Simulation summary

formula & system & method & remark & result \\
\hline
bare Pt(111) & one impact of a neutral 4 eV Xe atom, incident at 45° from the normal, on a line that passes 1.08 Å from Pt at the top and 1.87 Å from Pt at the top, slab at 0 K, depths below the host's highest atom, negative above it & r2SCAN molecular dynamics & one trajectory, not a mean & projectile depth at 161.1 fs -1.97 Å; projectile depth at 173.1 fs -1.99 Å; projectile depth at 245.1 fs -2.68 Å; projectile depth at 281.1 fs -3.14 Å; projectile depth at 317.1 fs -3.59 Å; projectile depth at 389.1 fs -4.48 Å \\
bare (100) face of W & one impact of a neutral 15 eV He atom, incident along the normal, on a line that passes 1.29 Å from W at the top and 1.64 Å from W at the top, slab at 0 K, depths below the host's highest atom, negative above it & r2SCAN molecular dynamics & one trajectory, not a mean & projectile depth at 0.5 fs -3.27 Å; projectile depth at 2.9 fs -2.62 Å; projectile depth at 5.4 fs -1.97 Å; projectile depth at 7.8 fs -1.32 Å; projectile depth at 10.5 fs -0.68 Å; projectile depth at 13.7 fs -0.07 Å \\
Si(100)-(2×1) surface with all dimers doubly occupied by F (one per dimer atom) & one impact of a neutral 25 eV Ar atom, incident along the normal, aimed at a point 0.1 Å from the highest Si atom, on a line that passes 0.59 Å from F 1.5 Å above the top and 0.10 Å from Si at the top, slab at 0 K, depths below the host's highest atom, negative above it & r2SCAN molecular dynamics & one trajectory, not a mean & projectile depth at 1.2 fs -4.69 Å; projectile depth at 7.1 fs -4.04 Å; projectile depth at 13.1 fs -3.39 Å; projectile depth at 19.7 fs -2.76 Å; projectile depth at 21.3 fs -2.63 Å; projectile depth at 30.3 fs -2.14 Å \\
bare (111) face of Cu & one impact of a neutral 35 eV Ar atom, incident along the normal, on a line that passes 0.71 Å from Cu at the top and 1.90 Å from Cu at the top, slab at 0 K, depths below the host's highest atom, negative above it & r2SCAN molecular dynamics & one trajectory, not a mean & projectile depth at 1 fs -3.92 Å; projectile depth at 6 fs -3.27 Å; projectile depth at 11 fs -2.62 Å; projectile depth at 16 fs -1.97 Å; projectile depth at 21.3 fs -1.33 Å; projectile depth at 25.2 fs -0.98 Å \\
structurally rearranged amorphous Si3N4 surface bearing NH2 and NH groups & one impact of a neutral 25 eV Ar atom, incident along the normal, aimed at a point 0.1 Å from the middle of the widest gap between the top atoms, on a line that passes 1.87 Å from H 2.1 Å below the top and 0.54 Å from N 3.1 Å below the top, slab at 0 K, depths below the host's highest atom, negative above it & r2SCAN molecular dynamics & one trajectory, not a mean; a learned potential made the glass & projectile depth at 40.5 fs 2.60 Å; projectile depth at 56.4 fs 3.07 Å; projectile depth at 134.4 fs 2.94 Å; projectile depth at 194.3 fs 1.44 Å; projectile depth at 239.2 fs 0.05 Å; projectile depth at 298.7 fs -2.01 Å \\
C(0001) (graphite) & one impact of a neutral 14 eV Ar atom, incident at 45° from the normal, on a line that passes 1.26 Å from C at the top and 0.43 Å from C at the top, slab at 0 K, depths below the host's highest atom, negative above it & r2SCAN molecular dynamics & one trajectory, not a mean & projectile depth at 1.3 fs -3.34 Å; projectile depth at 9.2 fs -2.88 Å; projectile depth at 17.2 fs -2.43 Å; projectile depth at 25.6 fs -2.01 Å; projectile depth at 33.1 fs -1.74 Å; projectile depth at 35.2 fs -1.70 Å \\
bare monoclinic HfO2(-111) & one impact of a neutral 25 eV Ar atom, incident along the normal, on a line that passes 0.83 Å from O 1.0 Å below the top and 1.46 Å from Hf 1.5 Å below the top, slab at 0 K, depths below the host's highest atom, negative above it & r2SCAN molecular dynamics & one trajectory, not a mean & projectile depth at 37.7 fs 0.40 Å; projectile depth at 53.6 fs 0.29 Å; projectile depth at 78.8 fs -0.27 Å; projectile depth at 102.8 fs -0.94 Å; projectile depth at 144.8 fs -2.16 Å; projectile depth at 165.8 fs -2.78 Å \\